Computed values

Calculations on a Mo substitutional on Hf in dihafnium sulfide (P-3m1, no. 164) (site fraction 1/18) with TM (remark: doubtful: it includes the strain energy of another functional's geometry) yield a substitution energy of 2.21 eV.
With r²SCAN, we obtain for a (0 1 0)-oriented ScRh6Ga5 surface (Cmmm, no. 65) (6.4 Å thick) a mean distance to the nearest neighbour of 2.589 Å, a distance between the film's outermost nuclei of 4.518 Å and a shortest distance between two atoms of 2.551 Å.
Calculations on a (1 1 0)-oriented CaSc4Zn5 surface (P4/mmm, no. 123) (9.5 Å thick) with GGA-PBEsol yield a surface energy of 1.26 J/m2.
With GGA-PBEsol, we obtain for Y5RuIr4 (P4/mmm, no. 123) (remark: doubtful) a density of states within about 0.2 eV of the Fermi level of 0.492 states/eV per atom.
With HSE, we obtain for Hf substituting for Mo in Mo2C (P-31m) (1 in 18) a density of states within about 0.4 eV of the Fermi level of 0.457 states/eV per atom.
Calculations on a Mg substitutional on Ag in Pt3Ag (I4/mmm, no. 139) (site fraction 1/8) with BEEF-vdW yield a density of states within about 0.4 eV of the Fermi level of 1.107 states/eV per atom.
With WC, we obtain for a neutral O interstitial in InTaO4 (Pnc2) (24-atom cell, from the pure elements) (remark: doubtful: it includes the strain energy of another functional's geometry) a formation energy of 1.48 eV.
Calculations on neutral antisite Pd on the Ni sublattice (6-fold site) in PdNi5Se8 (I-4m2, no. 119) (pure-element reservoirs, 28-atom supercell) with GGA-PBEsol yield a formation energy of 0.19 eV.
Calculations on a (1 0 0)-oriented orthorhombic perovskite yttrium indium oxide surface (8.7 Å thick) with vdW-DF-cx yield an ionization potential of 5.89 eV.
Calculations on NbW2Rh3Al6 (Cmmm, no. 65) with PET-OMat-S (machine-learned potential) yield a volume of 14.8 Å³/atom.
Calculations on a (1 0 0)-oriented YFePdSi2 surface (I-4m2, no. 119) (11.8 Å thick) with GGA-PBEsol yield a density of states within about 0.2 eV of the Fermi level of 0.680 states/eV per atom, a spin polarisation near the Fermi level of -6.19 % and a largest spin moment on one atom of 1.501 μB.
Calculations on the (11-20) surface of Ni3GeSi (P-6m2) (11.4 Å film) with r²SCAN yield a work function of 4.94 eV.
With vdW-DF-C09, we obtain for a Bi substitutional on Se in Ge2SSe (P3m1, no. 156) (site fraction 1/9) (remark: doubtful: it includes the strain energy of another functional's geometry) a substitution energy of 1.50 eV.
With r²SCAN, we obtain for a Fe substitutional on vanadium in Nb2VW (P4/mmm, no. 123) (site fraction 1/8) (remark: not the ground state; doubtful) a lattice constant a of 4.512 Å, a lattice constant c of 3.189 Å, a mean distance from the doped site to its 8 nearest neighbours of 2.731 Å and a change in volume per atom of -0.620 %.
Calculations on a (0 0 1)-oriented CsAuTe surface (Pmma, no. 51) (21.8 Å thick) with HSE03+SOC yield a computed band gap of 1.60 eV.
Calculations on a (100) film of MgRh2Zn2 (approximately 14 Å thick, indexed in the ordered unit cell, with Al on the outermost Zn sites) with vdW-DF3-opt1 yield a work function of 4.42 eV.
Calculations on a (1 0 0)-oriented FeIrPt6 surface (I4/mmm, no. 139) (5.8 Å thick) with HISS (remark: doubtful: it includes the strain energy of another functional's geometry) yield a surface energy of 2.43 J/m2.
With optB88-vdW, we obtain for a sheet of NbSeSI2 (P-1) (1 layer) (remark: doubtful: it includes the strain energy of another functional's geometry) a formation energy of -0.77 eV/atom.
With GGA-PBEsol, we obtain for an As substitutional on N in Ga4Al2N3P3 (R3, no. 146) (site fraction 1/6) a computed gap between filled and empty levels of 0.000 eV.
Calculations on a Cu substitutional on Co in Co3Si (P63/mmc, no. 194) (site fraction 1/18) with HSE yield a substitution energy of 0.01 eV.
Calculations on a Cd substitutional on Mg (10-fold site) in BaMg8Al4 (I4/mmm, no. 139) (site fraction 1/32) with SevenNet-0 (machine-learned potential) yield a substitution energy of -0.21 eV.
Calculations on a (1 1 0)-oriented Ti5Pd surface (P4/mmm, no. 123) (6.1 Å thick) with r²SCAN yield a work function of 3.94 eV.
Calculations on a Zr substitutional on vanadium in VRh3 (Pm-3m, no. 221) (site fraction 1/8) with r²SCAN yield a density of states within about 0.4 eV of the Fermi level of 0.684 states/eV per atom.
With optB88-vdW, we obtain for a neutral Se interstitial in ZrSe2Br2 (P-1, no. 2) (30-atom host supercell) a computed widest gap near the Fermi level of 1.047 eV and a computed gap between filled and empty levels of 1.047 eV.